[BLYP] monoclinic ScBa2P2 [No. 15], neutral P vacancy defect, periodic cell with 30 atoms: electronic density of states near the Fermi level (within about 0.4 eV) = 0.751 states/eV per atom